formula, symmetry, theory, E_f [eV atom⁻¹]
PtAsO2F6, Cmmm, rVV10, -1.14